Computed values

rutile TiO2 in P42/mnm, vacancy of O, charge 0, spin 1, about C1 symmetry, nucleus: Ti with 6 O at 1.98 to 2.05 Å, 5.45 Å from the atom with the most spin
functional: r2SCAN on HSE06 geometries
remark: not checked against measurements
⁴⁷Ti quadrupolar coupling constant: 18.6 MHz